Simulation summary

formula & case & method & remark & LTC at 300 K with a 20 nm boundary MFP [W m-1 K-1] & LTC at 300 K with a 100 nm boundary MFP [W m-1 K-1] & LTC at 300 K with a 1000 nm boundary MFP [W m-1 K-1] \\
\hline
β-silicon carbide & Gd incorporated on the Si sublattice, charge -1, no free-carrier scattering, 1e20 defects/cm³ & r²SCAN + T-matrix and Boltzmann transport & this method missed its lab check on dopants that give free carriers; the defect's scattering is probably a little low & 30.2 & 65.0 & 97.4 \\